LaMn2SiN (Cmcm), +1.5% uniaxial strain along [100], other dimensions held | r2SCAN meta-GGA | net magnetic moment μ 0.00 Bohr magnetons per atom